Computed values

[PBEsol on HSE06 geometries] fully strained Si on Si0.75Ge0.25(001), interstitial H (charge +1; 8.2 Å into the Si0.75Ge0.25 from the interface; nearest its centre are H at 0.0 Å, Si at 1.6 Å and Si at 1.6 Å) in a stack (remark: atoms' shifts narrowly missed their lab check; one small model of the interface): initial-state Ge 2p binding-energy shift caused by the defect (one atom 4.0 Å from the defect's centre) = 0.26 eV, initial-state Si 2p binding-energy shift caused by the defect (one atom 4.1 Å from the defect's centre) = 0.25 eV, initial-state Ge 2p binding-energy shift caused by the defect (one atom 4.1 Å from the defect's centre) = 0.25 eV
[LAK on r2SCAN geometries] MgZnO2 (Pmc21) with Ce on 6.25% of the Mg sites (1.3×10²¹ cm⁻³), ordered alloy, periodic array of neutral dopants, at the undoped r2SCAN lattice, no spin-orbit coupling (remark: not checked against measurements): magnetic moment per dopant = 1.02 μB, magnetic moment on Ce = 1.00 μB, magnetic moment on Ce's neighbors = -0.04 μB
[BEEF-vdW on rev-vdW-DF2 geometries] bare (10-10)-oriented AlN surface, ordered monolayer of the phosphonic acid C11H25O4P (R-PO(OH)2 → RPO3H* + H*, R = 11-hydroxyundecyl, H* on a surface anion), 3.24 molecules/nm², 1 per cell (remark: not checked against measurements; protons moved, so the layer isn't quite the equation's product): reaction energy per molecule (from the uncoated surface and the gas, negative if favourable) = -7.03 eV
[r2SCAN ΔSCF on r2SCAN+rVV10 geometries] TiSi2(001) (Strukturbericht C54, clean surface), O atom (bonded to C and Ti; one of 2 alike) of intact adsorbed Ti(OiPr)4, surface coverage 0.64 nm⁻² (remark: its lab check passed, but had no case like this; the thin slab distorts; the surface is metastable, as it has a lower form): core-level O 1s binding energy (from the Fermi level, calibrated to one measured line) = 530.82 eV